orthorhombic Tl2Cu3O4 [Cmmm] was studied in r2SCAN+rVV10, where its net spin moment equals 0.00 μB per atom.

Within r²SCAN, rhombohedral Li2Pt2Ga3Sn [R3m] is found to have an average volume per atom of 15.3 Å³ per atom.

rhombohedral RbCoBr3 [R-3c] was studied in r2SCAN+rVV10, where its calculated density equals 4.66 g/cm3, its decomposition energy (negative if stable) equals 40 meV per atom and its cohesive energy Ec equals 3.21 eV/atom.

Within GGA-PBE, tetragonal Sc2TiPdPt4 [P4/mmm] is found to have a theoretical electronic band gap of 0.00 eV.